Calculated properties

Compound, Space group, expt., Theory, Result
La2MgPtO6, "P2_1/c, #14", -, Boltzmann equation in r2SCAN, "share of the lattice thermal conductivity that is tunnelling between modes at 300 K by the Boltzmann equation in r2SCAN 7.07 %; ratio of the best direction's lattice thermal conductivity to the worst's at 300 K by the Boltzmann equation in r2SCAN 1.29; lattice thermal conductivity in its worst direction at 300 K by the Boltzmann equation in r2SCAN 4.27 W/(m K); mean width of the phonons, as a share of their frequency, at 300 K by the Boltzmann equation in r2SCAN 2.23 %; mean lattice thermal conductivity at 300 K by the Boltzmann equation in r2SCAN 5.01 W/(m K)"
BeZnGe2As4, I-4, -, Boltzmann equation in r2SCAN, "share of the lattice thermal conductivity that is tunnelling between modes at 300 K by the Boltzmann equation in r2SCAN 0.20 %; ratio of the best direction's lattice thermal conductivity to the worst's at 300 K by the Boltzmann equation in r2SCAN 1.14; lattice thermal conductivity in its worst direction at 300 K by the Boltzmann equation in r2SCAN 25.29 W/(m K); mean width of the phonons, as a share of their frequency, at 300 K by the Boltzmann equation in r2SCAN 0.41 %; mean lattice thermal conductivity at 300 K by the Boltzmann equation in r2SCAN 27.67 W/(m K); mean lattice thermal conductivity in r2SCAN at 300 K in grains of 20 nm 4.09 W/(m K)"
MgZnS2, "P-4m2, #115", -, Boltzmann equation in r2SCAN+rVV10, "share of the lattice thermal conductivity that is tunnelling between modes at 300 K by the Boltzmann equation in r2SCAN 0.54 %; ratio of the lattice thermal conductivity in r2SCAN with dispersion forces at 300 K in the best direction to that in the worst 1.24; lattice thermal conductivity in r2SCAN with dispersion forces at 300 K in the worst direction 15.45 W/(m K); mean width of the phonons, as a share of their frequency, in r2SCAN with dispersion forces at 300 K 1.0 %; mean lattice thermal conductivity at 300 K by the Boltzmann equation in r2SCAN 17.94 W/(m K)"
BaSm2O4, "Pnma, #62", -, Boltzmann equation in r2SCAN, "share of the lattice thermal conductivity that is tunnelling between modes at 300 K by the Boltzmann equation in r2SCAN 10.82 %; ratio of the best direction's lattice thermal conductivity to the worst's at 300 K by the Boltzmann equation in r2SCAN 2.39; lattice thermal conductivity in r2SCAN at 300 K in the worst direction 2.61 W/(m K); mean width of the phonons, as a share of their frequency, at 300 K by the Boltzmann equation in r2SCAN 2.89 %; mean lattice thermal conductivity at 300 K by the Boltzmann equation in r2SCAN 3.92 W/(m K)"
clinopyroxene zinc metasilicate, -, -, Boltzmann equation in r2SCAN, "share of the lattice thermal conductivity that is tunnelling between modes at 300 K by the Boltzmann equation in r2SCAN 15.84 %; ratio of the best direction's lattice thermal conductivity to the worst's at 300 K by the Boltzmann equation in r2SCAN 2.56; lattice thermal conductivity in r2SCAN at 300 K in the worst direction 2.33 W/(m K); mean width of the phonons, as a share of their frequency, at 300 K by the Boltzmann equation in r2SCAN 2.96 %; mean lattice thermal conductivity at 300 K by the Boltzmann equation in r2SCAN 3.56 W/(m K)"
Cu2SiSe2S, "Cmc2_1, #36", -, Boltzmann equation in r2SCAN, "share of the lattice thermal conductivity that is tunnelling between modes at 300 K by the Boltzmann equation in r2SCAN 2.56 %; ratio of the best direction's lattice thermal conductivity to the worst's at 300 K by the Boltzmann equation in r2SCAN 1.18; lattice thermal conductivity in its worst direction at 300 K by the Boltzmann equation in r2SCAN 3.99 W/(m K); mean width of the phonons, as a share of their frequency, at 300 K by the Boltzmann equation in r2SCAN 3.26 %; mean lattice thermal conductivity in r2SCAN at 300 K 4.23 W/(m K)"
Cu2MgGeTe4, "I-42m, #121", -, Boltzmann equation in r2SCAN+rVV10, "share of the lattice thermal conductivity that is tunnelling between modes at 300 K by the Boltzmann equation in r2SCAN 1.23 %; ratio of the lattice thermal conductivity in r2SCAN with dispersion forces at 300 K in the best direction to that in the worst 1.28; lattice thermal conductivity in r2SCAN with dispersion forces at 300 K in the worst direction 5.22 W/(m K); mean width of the phonons, as a share of their frequency, in r2SCAN with dispersion forces at 300 K 1.3 %; mean lattice thermal conductivity at 300 K by the Boltzmann equation in r2SCAN 6.19 W/(m K)"
BiO2 (bismuth dioxide), "C2/c, #15", -, Boltzmann equation in r2SCAN+rVV10, "share of the lattice thermal conductivity that is tunnelling between modes at 300 K by the Boltzmann equation in r2SCAN 5.54 %; ratio of the best direction's lattice thermal conductivity to the worst's at 300 K by the Boltzmann equation in r2SCAN 1.73; lattice thermal conductivity in its worst direction at 300 K by the Boltzmann equation in r2SCAN 3.79 W/(m K); mean width of the phonons, as a share of their frequency, at 300 K by the Boltzmann equation in r2SCAN 2.03 %; mean lattice thermal conductivity at 300 K by the Boltzmann equation in r2SCAN 4.92 W/(m K); mean lattice thermal conductivity in r2SCAN with dispersion forces at 300 K in grains of 20 nm 2.45 W/(m K)"
RaMn2As2, "I4/mmm, #139", -, Boltzmann equation in r2SCAN, "share of the lattice thermal conductivity that is tunnelling between modes at 300 K by the Boltzmann equation in r2SCAN 1.45 %; mean width of the phonons, as a share of their frequency, at 300 K by the Boltzmann equation in r2SCAN 1.21 %"
Hg2Zn2Te3S, "C2, #5", -, Boltzmann equation in r2SCAN+rVV10, "share of the lattice thermal conductivity that is tunnelling between modes at 300 K by the Boltzmann equation in r2SCAN 12.65 %; ratio of the best direction's lattice thermal conductivity to the worst's at 300 K by the Boltzmann equation in r2SCAN 1.33; lattice thermal conductivity in its worst direction at 300 K by the Boltzmann equation in r2SCAN 0.60 W/(m K); mean width of the phonons, as a share of their frequency, at 300 K by the Boltzmann equation in r2SCAN 4.85 %; mean lattice thermal conductivity at 300 K by the Boltzmann equation in r2SCAN 0.68 W/(m K)"
K2NaInAs2, "Ibam, #72", -, Boltzmann equation in r2SCAN, "share of the lattice thermal conductivity that is tunnelling between modes at 300 K by the Boltzmann equation in r2SCAN 8.34 %; ratio of the best direction's lattice thermal conductivity to the worst's at 300 K by the Boltzmann equation in r2SCAN 1.70; lattice thermal conductivity in its worst direction at 300 K by the Boltzmann equation in r2SCAN 1.07 W/(m K); mean width of the phonons, as a share of their frequency, at 300 K by the Boltzmann equation in r2SCAN 2.41 %; mean lattice thermal conductivity in r2SCAN at 300 K 1.5 W/(m K)"
Zn4Se3S, "R3m, #160", -, Boltzmann equation in r2SCAN, "share of the lattice thermal conductivity that is tunnelling between modes at 300 K by the Boltzmann equation in r2SCAN 2.00 %; ratio of the best direction's lattice thermal conductivity to the worst's at 300 K by the Boltzmann equation in r2SCAN 1.12; lattice thermal conductivity in its worst direction at 300 K by the Boltzmann equation in r2SCAN 14.33 W/(m K); mean width of the phonons, as a share of their frequency, at 300 K by the Boltzmann equation in r2SCAN 1.40 %; mean lattice thermal conductivity in r2SCAN at 300 K 15.44 W/(m K)"
Li2ZnSnS4, "Pc, #7", -, Boltzmann equation in r2SCAN, "share of the lattice thermal conductivity that is tunnelling between modes at 300 K by the Boltzmann equation in r2SCAN 1.62 %; ratio of the best direction's lattice thermal conductivity to the worst's at 300 K by the Boltzmann equation in r2SCAN 1.28; lattice thermal conductivity in its worst direction at 300 K by the Boltzmann equation in r2SCAN 6.91 W/(m K); mean width of the phonons, as a share of their frequency, at 300 K by the Boltzmann equation in r2SCAN 1.21 %; mean lattice thermal conductivity in r2SCAN at 300 K 7.81 W/(m K)"
In2SnTe, "I-42d, #122", -, Boltzmann equation in r2SCAN+rVV10, "share of the lattice thermal conductivity that is tunnelling between modes at 300 K by the Boltzmann equation in r2SCAN 2.47 %; ratio of the best direction's lattice thermal conductivity to the worst's at 300 K by the Boltzmann equation in r2SCAN 1.13; lattice thermal conductivity in its worst direction at 300 K by the Boltzmann equation in r2SCAN 3.66 W/(m K); mean width of the phonons, as a share of their frequency, at 300 K by the Boltzmann equation in r2SCAN 2.02 %; mean lattice thermal conductivity in r2SCAN with dispersion forces at 300 K 3.97 W/(m K)"
Sc2SeS2, Immm, -, Boltzmann equation in r2SCAN, "share of the lattice thermal conductivity that is tunnelling between modes at 300 K by the Boltzmann equation in r2SCAN 1.46 %; ratio of the best direction's lattice thermal conductivity to the worst's at 300 K by the Boltzmann equation in r2SCAN 1.68; lattice thermal conductivity in r2SCAN at 300 K in the worst direction 7.47 W/(m K); mean width of the phonons, as a share of their frequency, at 300 K by the Boltzmann equation in r2SCAN 1.35 %; mean lattice thermal conductivity at 300 K by the Boltzmann equation in r2SCAN 9.93 W/(m K)"
CdGaAsS, "R3m, #160", -, Boltzmann equation in r2SCAN, "share of the lattice thermal conductivity that is tunnelling between modes at 300 K by the Boltzmann equation in r2SCAN 0.00 %; ratio of the best direction's lattice thermal conductivity to the worst's at 300 K by the Boltzmann equation in r2SCAN 1.21; lattice thermal conductivity in r2SCAN at 300 K in the worst direction 12.0 W/(m K); mean width of the phonons, as a share of their frequency, at 300 K by the Boltzmann equation in r2SCAN 0.90 %; mean lattice thermal conductivity at 300 K by the Boltzmann equation in r2SCAN 13.79 W/(m K)"
LaSiH, "Cmcm, #63", -, Boltzmann equation in r2SCAN, "share of the lattice thermal conductivity that is tunnelling between modes at 300 K by the Boltzmann equation in r2SCAN 0.45 %; mean width of the phonons, as a share of their frequency, at 300 K by the Boltzmann equation in r2SCAN 0.76 %"
Cs2GeTe4, Pnma, -, Boltzmann equation in r2SCAN, "share of the lattice thermal conductivity that is tunnelling between modes at 300 K by the Boltzmann equation in r2SCAN 26.82 %; ratio of the best direction's lattice thermal conductivity to the worst's at 300 K by the Boltzmann equation in r2SCAN 2.02; lattice thermal conductivity in its worst direction at 300 K by the Boltzmann equation in r2SCAN 0.23 W/(m K); mean width of the phonons, as a share of their frequency, at 300 K by the Boltzmann equation in r2SCAN 3.87 %; mean lattice thermal conductivity in r2SCAN at 300 K 0.338 W/(m K)"
B3 aluminum phosphide, -, thermal conductivity = 0.9 W/(cm K) (300 K), Boltzmann equation in r2SCAN, "share of the lattice thermal conductivity that is tunnelling between modes at 300 K by the Boltzmann equation in r2SCAN 0.43 %; ratio of the best direction's lattice thermal conductivity to the worst's at 300 K by the Boltzmann equation in r2SCAN 1.00; lattice thermal conductivity in its worst direction at 300 K by the Boltzmann equation in r2SCAN 106.60 W/(m K); mean width of the phonons, as a share of their frequency, at 300 K by the Boltzmann equation in r2SCAN 0.28 %; mean lattice thermal conductivity at 300 K by the Boltzmann equation in r2SCAN 106.60 W/(m K); mean lattice thermal conductivity in r2SCAN at 300 K in grains of 20 nm 14.29 W/(m K)"
Sn2Te3, "R-3m, #166", -, Boltzmann equation in r2SCAN+rVV10, "share of the lattice thermal conductivity that is tunnelling between modes at 300 K by the Boltzmann equation in r2SCAN 4.23 %; mean width of the phonons, as a share of their frequency, in r2SCAN with dispersion forces at 300 K 1.9 %"
CaAl2SnAs4, "I-42m, #121", -, Boltzmann equation in r2SCAN+rVV10, "share of the lattice thermal conductivity that is tunnelling between modes at 300 K by the Boltzmann equation in r2SCAN 2.84 %; ratio of the best direction's lattice thermal conductivity to the worst's at 300 K by the Boltzmann equation in r2SCAN 1.49; lattice thermal conductivity in its worst direction at 300 K by the Boltzmann equation in r2SCAN 2.69 W/(m K); mean width of the phonons, as a share of their frequency, at 300 K by the Boltzmann equation in r2SCAN 1.52 %; mean lattice thermal conductivity in r2SCAN with dispersion forces at 300 K 3.58 W/(m K)"
YAlSe3, Pm, -, Boltzmann equation in r2SCAN, "share of the lattice thermal conductivity that is tunnelling between modes at 300 K by the Boltzmann equation in r2SCAN 7.00 %; ratio of the best direction's lattice thermal conductivity to the worst's at 300 K by the Boltzmann equation in r2SCAN 4.28; lattice thermal conductivity in its worst direction at 300 K by the Boltzmann equation in r2SCAN 0.71 W/(m K); mean width of the phonons, as a share of their frequency, at 300 K by the Boltzmann equation in r2SCAN 3.30 %; mean lattice thermal conductivity in r2SCAN at 300 K 1.6 W/(m K)"
K4ZnAs2, R-3m, -, Boltzmann equation in r2SCAN+rVV10, "share of the lattice thermal conductivity that is tunnelling between modes at 300 K by the Boltzmann equation in r2SCAN 9.28 %; ratio of the best direction's lattice thermal conductivity to the worst's at 300 K by the Boltzmann equation in r2SCAN 1.24; lattice thermal conductivity in its worst direction at 300 K by the Boltzmann equation in r2SCAN 1.15 W/(m K); mean width of the phonons, as a share of their frequency, at 300 K by the Boltzmann equation in r2SCAN 3.48 %; mean lattice thermal conductivity in r2SCAN with dispersion forces at 300 K 1.34 W/(m K)"
ErAgTe2, P-421m, -, Boltzmann equation in r2SCAN+rVV10, "share of the lattice thermal conductivity that is tunnelling between modes at 300 K by the Boltzmann equation in r2SCAN 12.00 %; ratio of the lattice thermal conductivity in r2SCAN with dispersion forces at 300 K in the best direction to that in the worst 1.05; lattice thermal conductivity in r2SCAN with dispersion forces at 300 K in the worst direction 1.20 W/(m K); mean width of the phonons, as a share of their frequency, in r2SCAN with dispersion forces at 300 K 4.8 %; mean lattice thermal conductivity at 300 K by the Boltzmann equation in r2SCAN 1.24 W/(m K)"
hexagonal lanthanum oxysulfide, -, "thermal conductivity = 0.05 W/(cm K), or 5 W/(m K) (hexagonal, single crystal)", Boltzmann equation in r2SCAN, "share of the lattice thermal conductivity that is tunnelling between modes at 300 K by the Boltzmann equation in r2SCAN 1.21 %; ratio of the best direction's lattice thermal conductivity to the worst's at 300 K by the Boltzmann equation in r2SCAN 1.36; lattice thermal conductivity in r2SCAN at 300 K in the worst direction 8.60 W/(m K); mean width of the phonons, as a share of their frequency, at 300 K by the Boltzmann equation in r2SCAN 1.70 %; mean lattice thermal conductivity at 300 K by the Boltzmann equation in r2SCAN 10.66 W/(m K)"
BiSbO4 (bismuth antimonate), "P-1, #2", -, Boltzmann equation in r2SCAN, "share of the lattice thermal conductivity that is tunnelling between modes at 300 K by the Boltzmann equation in r2SCAN 17.59 %; ratio of the best direction's lattice thermal conductivity to the worst's at 300 K by the Boltzmann equation in r2SCAN 1.34; lattice thermal conductivity in its worst direction at 300 K by the Boltzmann equation in r2SCAN 2.27 W/(m K); mean width of the phonons, as a share of their frequency, at 300 K by the Boltzmann equation in r2SCAN 2.73 %; mean lattice thermal conductivity in r2SCAN at 300 K 2.7 W/(m K)"
Zn2TeS, Cm, -, Boltzmann equation in r2SCAN+rVV10, "share of the lattice thermal conductivity that is tunnelling between modes at 300 K by the Boltzmann equation in r2SCAN 1.00 %; ratio of the best direction's lattice thermal conductivity to the worst's at 300 K by the Boltzmann equation in r2SCAN 1.29; lattice thermal conductivity in its worst direction at 300 K by the Boltzmann equation in r2SCAN 9.69 W/(m K); mean width of the phonons, as a share of their frequency, at 300 K by the Boltzmann equation in r2SCAN 1.50 %; mean lattice thermal conductivity at 300 K by the Boltzmann equation in r2SCAN 11.03 W/(m K)"
La3AgSnS7, "P6_3, #173", -, Boltzmann equation in r2SCAN+rVV10, "share of the lattice thermal conductivity that is tunnelling between modes at 300 K by the Boltzmann equation in r2SCAN 8.96 %; ratio of the best direction's lattice thermal conductivity to the worst's at 300 K by the Boltzmann equation in r2SCAN 1.84; lattice thermal conductivity in its worst direction at 300 K by the Boltzmann equation in r2SCAN 1.55 W/(m K); mean width of the phonons, as a share of their frequency, at 300 K by the Boltzmann equation in r2SCAN 1.95 %; mean lattice thermal conductivity at 300 K by the Boltzmann equation in r2SCAN 1.98 W/(m K)"
Lu3AlO6, "R-3, #148", -, Boltzmann equation in r2SCAN, "share of the lattice thermal conductivity that is tunnelling between modes at 300 K by the Boltzmann equation in r2SCAN 3.56 %; ratio of the best direction's lattice thermal conductivity to the worst's at 300 K by the Boltzmann equation in r2SCAN 1.13; lattice thermal conductivity in its worst direction at 300 K by the Boltzmann equation in r2SCAN 10.60 W/(m K); mean width of the phonons, as a share of their frequency, at 300 K by the Boltzmann equation in r2SCAN 1.49 %; mean lattice thermal conductivity at 300 K by the Boltzmann equation in r2SCAN 11.50 W/(m K); mean lattice thermal conductivity in r2SCAN at 300 K in grains of 20 nm 2.92 W/(m K)"
chalcopyrite BeSiP2, -, -, Boltzmann equation in r2SCAN, "share of the lattice thermal conductivity that is tunnelling between modes at 300 K by the Boltzmann equation in r2SCAN 0.40 %; ratio of the best direction's lattice thermal conductivity to the worst's at 300 K by the Boltzmann equation in r2SCAN 1.06; lattice thermal conductivity in its worst direction at 300 K by the Boltzmann equation in r2SCAN 124.00 W/(m K); mean width of the phonons, as a share of their frequency, at 300 K by the Boltzmann equation in r2SCAN 0.24 %; mean lattice thermal conductivity at 300 K by the Boltzmann equation in r2SCAN 126.34 W/(m K)"
Lu2(CN2)3, R-3c, -, Boltzmann equation in r2SCAN, "share of the lattice thermal conductivity that is tunnelling between modes at 300 K by the Boltzmann equation in r2SCAN 8.90 %; ratio of the lattice thermal conductivity in r2SCAN at 300 K in the best direction to that in the worst 1.68; lattice thermal conductivity in r2SCAN at 300 K in the worst direction 2.82 W/(m K); mean width of the phonons, as a share of their frequency, in r2SCAN at 300 K 2.7 %; mean lattice thermal conductivity at 300 K by the Boltzmann equation in r2SCAN 3.46 W/(m K)"
pyrochlore cadmium pyrotantalate, -, -, Boltzmann equation in r2SCAN, "share of the lattice thermal conductivity that is tunnelling between modes at 300 K by the Boltzmann equation in r2SCAN 44.00 %; ratio of the best direction's lattice thermal conductivity to the worst's at 300 K by the Boltzmann equation in r2SCAN 1.00; lattice thermal conductivity in r2SCAN at 300 K in the worst direction 2.00 W/(m K); mean width of the phonons, as a share of their frequency, at 300 K by the Boltzmann equation in r2SCAN 6.00 %; mean lattice thermal conductivity at 300 K by the Boltzmann equation in r2SCAN 2.00 W/(m K)"